Calculated properties

baddeleyite-type HfO2, native O interstitial paired with a Zr atom occupying a Hf lattice site (O_i–Zr_Hf), charge +1, spin 1/2, about C1 symmetry, nucleus: Hf with 7 O at 2.05 to 2.26 Å, 3.22 Å from the atom with the most spin | DFT-HSE06 (remark: this charge is never the stable one; the isotropic part lacks core polarization) | ¹⁷⁷Hf principal hyperfine coupling constant (smallest in magnitude): -4.74 MHz | intermediate-magnitude principal value of the ¹⁷⁷Hf hyperfine tensor: -5.62 MHz | ¹⁷⁷Hf A-tensor eigenvalue of largest magnitude: -6.07 MHz
ordered Hf0.5Zr0.5O2 (space group Pc), Ti atom occupying a Hf lattice site paired with a F atom occupying an O lattice site (Ti_Hf–F_O), polar orthorhombic phase, Hf and Zr in alternate (001) planes, charge 0, spin 1/2, on the O site with 2 Hf and 1 Zr at a mean 2.11 Å, about C1 symmetry, nucleus: Hf with 7 O at 2.02 to 2.29 Å, 3.72 Å from the atom with the most spin | DFT-HSE06 (remark: hardly checked against measurements for such a metal; the isotropic part lacks core polarization) | ¹⁷⁷Hf principal hyperfine coupling constant (smallest in magnitude): -0.75 MHz | intermediate-magnitude principal value of the ¹⁷⁷Hf hyperfine tensor: -0.82 MHz | ¹⁷⁷Hf A-tensor eigenvalue of largest magnitude: -1.11 MHz